Calculated properties

Mg3Zn3Te2Se4 [Cm] by DFT (PBEsol) → static dielectric constant 9.3
(100)-oriented strontium nickel molybdate surface [I4/m], 11.1 Å thin film by MACE-MPA-0 (machine-learned potential) (remark: not the ground state) → surface energy per unit area 1.00 J/m^2
(001)-oriented Ba2HfO4 surface [I4/mmm], 20.3 Å thin film by DFT (PBE) → IP 3.62 eV
WMoC [P21212], neutral V_C (next to 4 Mo and 2 W), 24-atom supercell, referenced to the pure elements by DFT (PBE) (remark: doubtful: it includes the strain energy of another functional's geometry) → ΔEf 0.84 eV
C15b ZrNi5, Mo_Zr, 1 out of 4 by SevenNet-l3i5 (machine-learned potential) → substitution energy 2.36 eV
(001)-oriented silicon surface, hydrogen-terminated film, 5.4 Å thick by WC → IP 5.37 eV
PbCdTe2 [R-3m], (11-20) surface, 6.6 Å film by optB86b-vdW (remark: doubtful: it includes the strain energy of another functional's geometry) → surface energy per unit area 0.53 J/m^2
thortveitite (scandium disilicate) [C2/m], (110) face, 10.1 Å thin film by DFT (PBEsol) → IP 7.23 eV